Computed values

aqueous [LaF₂(OH)(H₂O)₅] complex, distorted square antiprismatic, singlet by ωB97M-V/SMD//B3LYP-D4 with no outer waters → intrinsic atomic orbital charge on La 1.68 e, mean intrinsic atomic orbital charge per F ligand -0.70 e, mean intrinsic atomic orbital charge per water ligand 0.06 e, intrinsic atomic orbital charge on the hydroxide ligand -0.60 e, intrinsic atomic orbital charge on the most positive H 0.425 e
[La(C₂H₃O₂)₂(H₂O)₅]⁺(aq), distorted capped square antiprismatic, singlet, ligand bound by 4 carboxyl O; ligand, in any protonation state: acetate by ωB97M-V/SMD//B3LYP-D4 with no outer waters → intrinsic atomic orbital charge on La 1.67 e, mean intrinsic atomic orbital charge per acetate ligand -0.68 e, mean intrinsic atomic orbital charge per water ligand 0.14 e, intrinsic atomic orbital charge on the most positive H 0.426 e